TaNSe (P4/nmm, no. 129) by GGA-PBEsol => density of states within about 0.4 eV of the Fermi energy 0.109 states/eV per atom, Voigt–Reuss–Hill shear modulus 66.30 GPa, modulus of elasticity (Hill average) 178.8 GPa, elastic stiffness c11 275.3 GPa, elastic stiffness c12 203.8 GPa, elastic stiffness c13 135.0 GPa
zirconium nitride Zr$_2$N (P4$_2$/mnm, no. 136) by GGA-PBEsol => density of states within about 0.4 eV of the Fermi energy 0.512 states/eV per atom